Relaxed structures from a DFT study of these cases:
- cleavage on the (010) plane of Cu3Sn (Pmmn); D0a structure, axes b < c < a
- the (010) surface of Cu3Sn (Pmmn); D0a structure, axes b < c < a, cut between atomic planes 2.14 Å apart, with Cu and Sn outermost on both sides

They can include metastable forms, forms that only their symmetry keeps from distorting, and reference structures, such as a clean host or a free molecule. Many lattices were held, and may come from another functional. Learned potentials proposed many of the starting structures, and made any amorphous part.

A slab (24 Cu and 8 Sn atoms), relaxed in r2SCAN with the first 12 atoms held:
32
Lattice="4.7811 0 0 0 5.471 0 0 0 29.6" pbc="T T F"
Cu 1.43 0 12.677
Cu 4.04 1.385 12.677
Sn 1.635 2.735 12.677
Cu 4.04 4.086 12.677
Sn 3.146 0 14.819
Cu 0.742 1.351 14.819
Cu 3.351 2.735 14.819
Cu 0.742 4.12 14.819
Cu 1.43 0 16.962
Cu 4.04 1.385 16.962
Sn 1.635 2.735 16.962
Cu 4.04 4.086 16.962
Sn 2.936 5.382 6.092
Cu 0.546 0.837 6.463
Cu 3.65 2.712 6.459
Sn 1.516 2.757 8.139
Cu 3.93 1.312 8.444
Cu 4.026 4.222 8.361
Cu 1.544 5.446 8.516
Cu 0.748 1.407 10.5
Cu 3.268 2.739 10.458
Cu 0.74 4.062 10.505
Sn 3.158 5.464 10.593
Sn 3.165 0.004 19.075
Cu 0.764 1.417 19.15
Cu 3.279 2.74 19.111
Cu 0.765 4.064 19.138
Cu 1.611 0.007 21.223
Cu 3.958 1.448 21.192
Cu 3.968 4.041 21.195
Sn 1.575 2.748 21.54
Cu 4.715 0.012 22.883

A slab (24 Cu and 8 Sn atoms), relaxed in r2SCAN with the first 8 atoms held:
32
Lattice="4.7811 0 0 0 5.471 0 0 0 27.5" pbc="T T F"
Sn 3.146 0 12.676
Cu 0.742 1.351 12.676
Cu 3.351 2.735 12.676
Cu 0.742 4.12 12.676
Cu 1.43 0 14.819
Cu 4.04 1.384 14.819
Sn 1.636 2.735 14.819
Cu 4.04 4.086 14.819
Sn 1.653 2.729 5.979
Cu 4.054 1.411 6.307
Cu 4.054 4.048 6.308
Cu 1.436 5.466 6.328
Cu 0.787 1.431 8.371
Cu 3.26 2.73 8.399
Cu 0.786 4.031 8.37
Sn 3.177 5.465 8.379
Cu 4.044 1.384 10.525
Cu 4.044 4.081 10.526
Cu 1.422 5.468 10.5
Sn 1.643 2.732 10.562
Sn 3.139 0.003 16.934
Cu 0.738 1.351 16.97
Cu 3.359 2.738 16.995
Cu 0.738 4.125 16.969
Cu 1.522 0.005 19.096
Cu 3.995 1.304 19.125
Sn 1.605 2.741 19.116
Cu 3.996 4.175 19.125
Cu 0.728 1.324 21.188
Cu 3.345 2.74 21.167
Cu 0.728 4.158 21.187
Sn 3.128 0.006 21.517
